cubic Be3N2
functional: r2SCAN
mean LO phonon frequency ωLO: 130 meV